1. Rh_Mo in free-standing monolayer 2H-MoSe2: r²SCAN+rVV10 most stable charge with Fermi level in mid gap 0.00 e
2. SeO2Br2⁺ → SeOBr2⁺ + O (gas phase): ωB97M-V//ωB97X-D3(BJ) (remark: not checked against measurements; the ion is at best metastable) dissociation energy at 0 K 1.50 eV
3. 3C-silicon carbide, O atom occupying a C lattice site complexed with a Si vacancy, 3C polytype, charge -1, spin 1/2, about Cs symmetry, nucleus: C with 3 Si at 1.78 to 1.80 Å, 3.31 Å from the atom with the most spin, mean of 2 alike: DD-PBE0 on HSE06 geometries isotropic ¹³C hyperfine coupling a 26.4 MHz, axial ¹³C hyperfine coupling b (A∥ = a + 2b) 7.16 MHz, net spin on the atom (in its Voronoi cell) 0.078 electrons
4. CuAu-I ordered InGaAs2 (P-4m2), As on In's site, an ordered alloy, in its lowest form at each charge: HSE (remark: not checked against measurements) relaxation volume (charge +1, Fermi level at the valence band top) -1.5 Å³, relaxation volume (charge +1, Fermi level at the conduction band bottom) 15.1 Å³, slope of the formation energy with tensile biaxial strain in the (001) plane (charge +1, Fermi level at the valence band top) -28 meV/%, slope of the formation energy with tensile strain under uniaxial stress along [100] of the tetragonal cell (charge +1, Fermi level at the valence band top) -14 meV/%
5. a-InGaZnO (In:Ga:Zn = 1:1:2), Ga atom (bonded to 4 O; 3.43 Å from the defect) at an O vacancy (charge +2; the missing O was bonded to 1 In and 2 Ga; nearest metals In at 2.2 Å, Ga at 3.0 Å, Ga at 3.0 Å, Zn at 3.1 Å and Ga at 3.4 Å): LAK on r²SCAN geometries (remark: such values missed their lab check; a learned potential made the glass) quadrupole coupling C_Q of ⁷¹Ga 21.3 MHz
6. interstitial H in a non-crystalline In-Ga-Zn mixed oxide (In:Ga:Zn = 1:4:1 by moles of metal), mean across sites: HSE (remark: a learned potential made the glass; not checked against measurements; in r2SCAN it would probably ionise first at some sites) lowest single-hop barrier (charge -1, H moves among the metals) 0.90 eV
7. amorphous In-Zn mixed oxide with a molar In-to-Zn ratio of 2:1, O atom (bonded to 1 In and 3 Zn; 2.97 Å from the defect) at an O vacancy holding one H (charge +1; as H on metal; the missing O was bonded to 2 In and 2 Zn; nearest metals In at 2.1 Å, Zn at 2.2 Å, Zn at 2.6 Å, In at 2.6 Å and Zn at 3.3 Å): r²SCAN (remark: such values missed their lab check; a learned potential made the glass) quadrupole coupling C_Q of ¹⁷O 0.78 MHz, field-gradient asymmetry η 0.76
8. hexagonal lanthanum oxide (P-3m1, No. 164), interstitial O, charge +1, spin 1/2, about Ci symmetry, nucleus: La with 7 O at 2.28 to 2.73 Å, 2.55 Å from the atom with the most spin, mean of 2 alike: r²SCAN on HSE06 geometries (remark: this charge is never the stable one; the isotropic part lacks core polarization) isotropic ¹³⁹La hyperfine coupling a 20.5 MHz, axial ¹³⁹La hyperfine coupling b (A∥ = a + 2b) 23.1 MHz
9. reaction Ir(EtCp)(chd)* → Ir(cyclo[CH2CHCHCHCHCH])(EtCp)* + H* on Ir(111), chd: 1,3-cyclohexadiene: harmonic transition-state theory on RPBE//rev-vdW-DF2 (remark: the reactant is unbound in this method, so this means little) log10 of the forward rate constant in s⁻¹ (200 °C) 13.0, log10 of the forward rate constant in s⁻¹ (300 °C) 13.1, log10 of the forward rate constant in s⁻¹ (400 °C) 13.1
10. HfZrO4 (Pc), Cu on Hf's site, polar orthorhombic phase, Hf and Zr in alternate (001) planes, charge -1, spin 1, about C1 symmetry, nucleus: Zr with 7 O at 2.04 to 2.28 Å, 3.5 Å from the atom with the most spin: DD-PBE0 on HSE06 geometries (remark: hardly checked against measurements for such a metal; the isotropic part is numerically unsure by about 3 MHz; the isotropic part lacks core polarization) isotropic ⁹¹Zr hyperfine coupling a -4.08 MHz
11. clean AlN(10-10) surface, surface Al atom (bonded to 3 N, and to Br of the adsorbate; 0.1 Å above the adsorbate-free surface's top heavy atom) beside reacted HBr (split into Br (on Al) and H (on N)), at a coverage of 1.08/nm²: r²SCAN ΔSCF on r²SCAN+rVV10 geometries (remark: its lab check passed, but had no case like this; its calibration, in a metal, may not carry over; other products may be lower) core-level Al 2p3/2 binding energy (from the vacuum level of the adsorbate-free surface, calibrated to one measured line) 78.32 eV
12. Mo_3 on TiN(111) whose next N layer is fully replaced by NH, unreacted on the surface: RPBE (remark: the same calculation in r2SCAN+rVV10 missed its lab check; rests on an intact structure that is metastable against reacting with the surface; an idealized termination) energy of the heaped or upright form less the flat-lying form -1.04 eV
13. 2H-WS2 (space group P63/mmc) doped with 2.3×10²¹ cm⁻³ chlorine occupying 6.25% of the sulfur sites, charge-neutral periodic doped supercell of the layered bulk, at the pristine r2SCAN+rVV10 lattice parameters: r²SCAN on r²SCAN+rVV10 geometries (remark: the same calculation in HSE06 missed its lab check) change from spin-orbit coupling in the optical effective mass (undoped host with as many electrons in rigid bands) 14 %
14. gas-phase dissociative electron attachment e⁻ + SnMe(vinyl) → Sn(vinyl) + CH3⁻: ωB97M-V//ωB97X-D3(BJ) (remark: not checked against measurements) thermochemical threshold energy at 0 K 2.34 eV
15. gaseous In(iPr)3⁻, doublet, anion of: triisopropylindium: ωB97X-D3(BJ) In-C distance (center to ligand) 2.243 Å, smallest C-In-C angle 107 degrees, largest C-In-C angle 109 degrees
16. m-hafnium oxide, C atom occupying an O lattice site complexed with a N atom occupying an O lattice site, charge +2, spin 1/2, on the O site with 3 Hf at a mean 2.08 Å and the O site with 3 Hf at a mean 2.08 Å, about C1 symmetry, nucleus: C with 1 N at 1.24 Å and 2 Hf at 2.27 to 2.38 Å, part of the defect and with the most spin: r²SCAN on HSE06 geometries (remark: in a test radical the isotropic part was over 25% off the all-electron value) isotropic ¹³C hyperfine coupling a 43.3 MHz, axial ¹³C hyperfine coupling b (A∥ = a + 2b) 42.0 MHz